Calculated properties

Within r²SCAN, a neutral missing N atom in MnN₂Sr (space group P2₁/c, monoclinic) (N-rich growth conditions) is found to have an energy of formation of 1.33 eV.

Within the study of doping limits (r2SCAN+rVV10, against HSE06's band edges), BaTe₃ (space group P4̄2₁m, tetragonal) is found to have a CBM energy minus n-type Fermi-level pinning energy of 0.25 eV and a p-type doping limit above the VBM of -0.14 eV.

CdGaSbTe (space group Pmn2₁, orthorhombic) was studied in G0W0 from r2SCAN, where its calculated electronic energy gap Eg in the G0W0 approximation equals 1.08 eV.

Within r²SCAN, sulvanite Cu3VS4 (space group P-43m) is found to have a calculated smallest direct band-gap energy Eg,dir of 1.53 eV.

CrLaO₄ (space group P2₁/c, monoclinic) was studied in r2SCAN+rVV10, where its mass per unit volume equals 5.21 g cm⁻³, its decomposition energy (negative if stable) equals -2 meV/atom and its cohesive energy Ec equals 6.09 eV atom⁻¹.

NbO₆Ti₂ (space group P4₂/mnm, tetragonal) was studied in PBE0, where its calculated smallest direct band-gap energy Eg,dir equals 2.17 eV, its mass per unit volume equals 4.81 g cm⁻³ and its decomposition energy (negative if stable) equals 15 meV/atom.

Within r²SCAN, the (100) surface of Ba2ZnGa (space group P21/m) is found to have a vacuum work function of 2.78 eV.

Cs₂O₂ (space group Immm, orthorhombic) (non-spin-polarized) was studied in r2SCAN+U, where its mass per unit volume equals 4.70 g cm⁻³. Experiment gives Cs2O2 (Immm) a density of 4.74 g/cm³ (powder, X-ray density).